Calculated properties

Q: What does GGA-PBEsol give for a neutral chlorine monovacancy (VCl) (15-fold site) in Ba7F12Cl2 (#174) (42-atom supercell)?
A: The total spin magnetic moment of the cell is 1 μ_B and the highest spin moment of any atom is 0.015 μ_B.

Task: estimate the HSE result for a neutral O interstitial in Ir4Zn3Si (I4/mmm) (32-atom cell, from the pure elements) (remark: doubtful: it includes the strain energy of another functional's geometry).
Answer: formation enthalpy 1.94 eV

Task: estimate the r2SCAN+rVV10 result for carbon-site phosphorus (PC) in a sheet of CoC4N2H4Cl2 (1 in every 8 substituted).
Answer: total spin magnetic moment of the cell 3 μ_B and highest spin moment of any atom 1.073 μ_B

Task: estimate the HISS result for the (101) surface plane of GaZn4Ba5 (#123) (11.7-Å-thick slab) (remark: doubtful: it includes the strain energy of another functional's geometry).
Answer: surface formation energy 0.59 J m⁻²

Q: What does HSE give for AuW3 (#223) (remark: doubtful: it includes the strain energy of another functional's geometry)?
A: The formation energy per atom is 0.43 eV atom⁻¹.

Task: estimate the r²SCAN result for a neutral ruthenium monovacancy (VRu) (11-fold site) in Ru6CaP4 (#187) (vs. pure elements, 33 atoms/cell).
Answer: formation enthalpy 1.68 eV

Q: What does TPSSh give for BaPt2P3 (P21/c)?
A: The computed widest band gap in the vicinity of the Fermi level is 0.514 eV and the computed gap between the highest occupied and lowest unoccupied levels is 0.514 eV.

Q: What does r²SCAN give for a neutral platinum-on-scandium antisite defect (PtSc) in Al2Pt3Sc (#194) (vs. pure elements, 48 atoms/cell) (remark: doubtful)?
A: The formation enthalpy is 3.39 eV.

Task: estimate the r²SCAN result for the (11-20) surface plane of Zn4CdSe4Te (#160) (8.2-Å-thick slab).
Answer: electron affinity χ 3.68 eV

Q: What does r²SCAN give for a neutral phosphorus monovacancy (VP) (site 2 of 6) in Al6GaP6As (#160) (vs. pure elements, 42 atoms/cell)?
A: The formation enthalpy is 4.07 eV.

Task: estimate the GGA-PBEsol result for the (100) surface plane of Co2Rh (#129) (3.9-Å-thick slab).
Answer: electronic DOS in a window of about ±0.2 eV centered on the Fermi energy 1.544 states/eV per atom, spin polarisation near the Fermi level -38.15 % and highest spin moment of any atom 1.930 μ_B

Task: estimate the LDA result for CdZn4SSe4 (I-4m2) (remark: doubtful: it includes the strain energy of another functional's geometry).
Answer: formation energy per atom -0.67 eV atom⁻¹

As measured, AlN (P63mc) has a band gap of 6.2 eV (wurtzite, 300 K, direct).
Q: What does TPSS give for w-aluminum nitride?
A: The computed band-gap energy is 4.15 eV.

Q: What does r2SCAN+D3(BJ) give for the (11-20) surface plane of HfMgAs2 (#166) (9.5-Å-thick slab)?
A: The work function is 4.47 eV.

Task: estimate the GGA-PBEsol result for AlNaSe2 (#122).
Answer: relative permittivity εr (electronic contribution, averaged over directions) 4.869, long-wavelength refractive index n∞ averaged over polarisation directions 2.207 and extraordinary minus ordinary refractive index -0.005

Task: estimate the r²SCAN result for cobalt-site nickel (NiCo) (next to 2 Ge and 2 P) in Co4Ca2Ge3P (#99) (25% Ni-doped).
Answer: electronic DOS in a window of about ±0.4 eV centered on the Fermi energy 0.444 states/eV per atom, spin polarisation near the Fermi level 4.07 %, total spin magnetic moment of the cell 1.445 μ_B and highest spin moment of any atom 1.171 μ_B